1. H-decorated Cu_In defect in the near-interface region of a-Al₂O₃ on bixbyite In₂O₃(001), 3.7 Å into the bixbyite In2O3 from interface 1: r²SCAN (remark: one site in one model; not checked against measurements) binding energy (positive if bound) relative to interstitial H 7.3 Å into the bixbyite In2O3 (Fermi level at the VBM of bixbyite In2O3) 0.49 eV, binding energy (positive if bound) relative to interstitial H 7.3 Å into the bixbyite In2O3 (Fermi level at mid-gap of bixbyite In2O3) 0.53 eV, binding energy (positive if bound) relative to interstitial H 7.3 Å into the bixbyite In2O3 (Fermi level at the CBM of bixbyite In2O3) 1.04 eV